| crystal | space group | system | method | remark | result | measured |
|---|---|---|---|---|---|---|
| ordered K₀.₅Na₀.₅Pt₂Se₁.₅S₁.₅ | Cm | - | PBE | - | average distance from K to its 6 nearest neighbors 3.322 Å; average distance from Na to its 6 nearest neighbors 3.299 Å | - |
| CoSi₂ | - | thin film exposing the (111) face, about 12 Å thick, with Ta for the outermost Si | PBEsol | - | average nearest-neighbour interatomic distance 2.310 Å; thickness between the outermost atoms 11.13 Å; nearest-neighbour separation between a substitutional atom and the host film 2.372 Å | - |
| rocksalt PbSe | - | P-on-Se substitution (PSe), 1 in 16 | r2SCAN | - | calculated largest gap near EF 0.475 eV; calculated energy of the lowest unoccupied state relative to the highest occupied state 0.000 eV | undoped PbSe (Fm-3m): band gap = 0.28 eV (300 K, direct) |
| ordered Cd₀.₂₅Mg₀.₇₅S₀.₇₅Te₀.₂₅ | P3m1 | neutral Cd antisite on the Mg site (CdMg) (next to 1 S and 3 Te), 32-atom cell | HSE06@PBE | - | calculated largest gap near EF 1.577 eV; calculated energy of the lowest unoccupied state relative to the highest occupied state 1.577 eV | - |
| CSi₂(11-20) slab | P3m1 | 9.6 Å film | PET-OMat-S (machine-learned potential) | - | surface energy 1.20 J/m2 | - |
| alpha-quartz SiO2 | P3221 | (0001) surface, 9.1 Å film | HSE06@PBE | - | calculated electronic band gap 5.64 eV | bulk SiO2 (hexagonal, P3121): band gap = 8.9 eV (direct) |
| hcp Al(10-10) slab | P6₃/mmc | 7.4 Å film | PBEsol | - | work function 4.48 eV | Al (Fm-3m): work function = 4.1 eV (gate electrode metal) |
| hexagonal GeSb2Te4 | R-3m | (10-11) surface, 11.2 Å film | PBE | - | work function 4.79 eV | - |
| Mg₂ZnCl₆ | C2/m | - | r²SCAN+D3(BJ) | - | directionally averaged hole effective mass (harmonic mean) 1.469 mₑ | - |
| In₂CS(11-20) slab | P3m1 | 3.8 Å film | LDA | - | electron affinity χ 4.46 eV | - |
| LiGaS2 | Pmn21 | - | PBEsol | without LO-TO splitting | highest-frequency Γ mode without LO–TO splitting 442 cm^-1 | - |
| galena (PbS) | - | (1 1 0) facet, 18.8 Å film | PBEsol | - | work function 4.19 eV | PbS (Fm-3m): work function = 4.8 eV |
| CSi₄ | C2/m | - | PBE | - | density of electronic states g(E) within roughly 0.2 eV on either side of the Fermi level 0.097 states/eV per atom | - |
| ZrTi2SnTe8 | P2/m | sheet, 2 layers | r2SCAN | - | density of electronic states g(E) within roughly 0.2 eV on either side of the Fermi level 0.358 states/eV per atom | - |
| LaNiSi₂(0 0 1) slab | Cmcm | 8.2 Å film | PBE | - | average nearest-neighbour interatomic distance 2.530 Å; z_max − z_min of the slab's atomic positions 6.322 Å; minimum distance between any two atoms 2.283 Å | - |
| Li2AgP | P63/mmc | (0001) surface, 3.8 Å film | PBE | - | surface energy 0.46 J/m2 | - |